Computed values

Calculations on an O atom (bonded to 3 In and 1 Zn; 2.72 Å from the defect) at an O vacancy (charge 0; the missing O was bonded to 1 In, 2 Ga and 1 Zn; nearest metals Ga at 1.6 Å, In at 2.1 Å, Ga at 2.2 Å, Zn at 2.5 Å and Ga at 2.9 Å) in low-density a-InGaZnO4 model with ρ = 4.75 g·cm⁻³ with HSE06 on r2SCAN geometries (remark: such values missed their lab check; a learned potential made the glass) yield a quadrupole coupling C_Q of ¹⁷O of 1.97 MHz.